{"compound": "interstitial H in amorphous Sn-Zn oxide (Sn:Zn = 1:1)", "system": "mean over sites", "method": "DD-PBE0", "remark": "a learned potential made the glass; not checked against measurements; some of its traps are shallow in r2SCAN, and may ionise in a larger cell", "Ec − ε(+/−) [eV]": -0.33, "(+1/-1) charge transition level below the conduction band minimum, after any downhill hop in each charge state [eV]": -0.33}
{"compound": "interstitial H in amorphous In-W oxide (In:W = 14:1)", "system": "156-atom sample no. 6", "method": "r2SCAN", "remark": "a learned potential made the glass; not checked against measurements; the RPA puts such levels lower in energy", "depth of the (+1/-1) level below the conduction band edge with each charge state at its most stable site and only the hydride counted at -1 [eV]": -1.42}
{"compound": "an O vacancy in amorphous In-Ga-Zn oxide (In:Ga:Zn = 2:1:2)", "system": "mean over sites", "method": "HSE06", "remark": "a learned potential made the glass; not checked against measurements; the RPA puts such levels lower in energy; leaves out sites that trap nothing, so probably too deep for the whole film; some of its traps are shallow in r2SCAN, and may ionise in a larger cell", "Ec − ε(2+/0) [eV]": -0.36}
{"compound": "interstitial H in amorphous In-Sn oxide (In:Sn = 5:1)", "system": "155-atom sample no. 2", "method": "HSE06", "remark": "a learned potential made the glass; not checked against measurements; the RPA puts such levels lower in energy; corrected for the glass's own relaxation", "depth of the (+1/-1) level below the conduction band edge with each charge state at its most stable site and only the hydride counted at -1 [eV]": -1.38, "Ec − E(+1/-1), lowest-energy site for each charge state [eV]": -1.05}
{"compound": "interstitial H in amorphous In-Sn-Zn oxide (In:Sn:Zn = 4:1:1)", "system": "mean over samples", "method": "r2SCAN", "remark": "a learned potential made the glass; not checked against measurements; the RPA puts such levels lower in energy", "depth of the (+1/-1) level below the conduction band edge with each charge state at its most stable site and only the hydride counted at -1 [eV]": -1.47}
{"compound": "α-quartz GeO2", "space_group": "P3121", "system": "Ru on Ge's site", "method": "DD-RSH-CAM", "remark": "less sure for a partly filled d or f shell; the host's gap may be too wide", "Ec − ε(−/3−) [eV]": 0.55}
{"compound": "vacant O site in amorphous In–Sn oxide (In:Sn = 1:1)", "system": "mean over sites", "method": "HSE06", "remark": "a learned potential made the glass; not checked against measurements; the RPA puts such levels lower in energy; some of its traps are shallow in r2SCAN, and may ionise in a larger cell", "Ec − ε(2+/0) [eV]": -0.40, "(+2/0) charge transition level below the conduction band minimum, after any downhill hop in each charge state [eV]": -0.52, "+2/0 transition level below the conduction band, with both charges kept at one site [eV]": -0.15}
{"compound": "Si2CN4 (silicon carbodiimide nitride)", "space_group": "Aea2, no. 41", "system": "interstitial B atom", "method": "r²SCAN with HSE06 band edges", "remark": "a lower state may be missing; the host's gap may be too narrow", "Ec − ε(−/2−) [eV]": 1.53}
{"compound": "H interstitial in amorphous In-W-O (In:W = 5:1)", "system": "165-atom sample no. 3", "method": "HSE06", "remark": "a learned potential made the glass; not checked against measurements; the RPA puts such levels lower in energy", "depth of the (+1/-1) level below the conduction band edge with each charge state at its most stable site and only the hydride counted at -1 [eV]": -0.57, "Ec − E(+1/-1), lowest-energy site for each charge state [eV]": -0.07}
{"compound": "1T-hafnium disulfide", "system": "Ge dopant on a S site", "method": "HSE06", "remark": "a charge may not be stable", "Ec − ε(−/2−) [eV]": 0.18}
{"compound": "a-In2O3 containing one V_O", "system": "180-atom sample no. 1", "method": "HISS", "remark": "a learned potential made the glass; not checked against measurements", "Ec − E(+2/0), lowest-energy site for each charge state [eV]": -0.50}
{"compound": "H_i in a-In-Sn-Zn-O (In:Sn:Zn = 3:1:2)", "system": "mean over sites", "method": "HISS", "remark": "a learned potential made the glass; not checked against measurements", "E_CBM − ε(+1/-1) (hydride only for q = -1) [eV]": -0.85}